Calculated properties

We ran PBEsol on cubic MgAg₆Cl₈ in No. 225 and found that its frequency of the lowest Γ-point optical mode (negative values denote imaginary frequencies) is 32.04 1/cm.
When Na3AgS2 in Ibam is calculated with PBEsol, the frequency of the lowest Γ-point optical mode (negative values denote imaginary frequencies) is 21.50 1/cm, the average electronic part of the relative permittivity is 4.179 and the polarization-averaged long-wavelength refractive index is 2.044.
Measurements on unstrained KTaO3 (Pm-3m) find an electronic permittivity of 4.592. Measurements on unstrained KTaO3 (cubic, Pm-3m) find a refractive index of 2.24 (single crystal, at 623 nm). We ran r2SCAN on KTaO3 in Pm-3m (-4.5% uniaxial strain along [111], other dimensions held) and found that its frequency of the lowest Γ-point optical mode (negative values denote imaginary frequencies) is 107.5 1/cm, its average electronic part of the relative permittivity is 4.859, its polarization-averaged long-wavelength refractive index is 2.204 and its Δn (n_e − n_o) is -0.036.
We ran PET-OMat-S (machine-learned potential) on cubic AgCd in No. 227 and found that its frequency of the lowest Γ-point optical mode (negative values denote imaginary frequencies) is 89.50 1/cm.
We ran PBEsol+D3(BJ) on α-cristobalite silicon dioxide in No. 92 and found that its frequency of the lowest Γ-point optical mode (negative values denote imaginary frequencies) is 69.25 1/cm.
We ran PET-OMat-S (machine-learned potential) on Cu3Co in P4/mmm and found that its frequency of the lowest Γ-point optical mode (negative values denote imaginary frequencies) is -67.58 1/cm.
When BeZnSe2 in P3m1 (+3% shear strain between [1-100] and [0001]) is calculated with PBEsol, the frequency of the lowest Γ-point optical mode (negative values denote imaginary frequencies) is 70.40 1/cm.
We ran SevenNet-0 (machine-learned potential) on tetragonal NbVO₄ in No. 109 and found that its frequency of the lowest Γ-point optical mode (negative values denote imaginary frequencies) is -65.58 1/cm.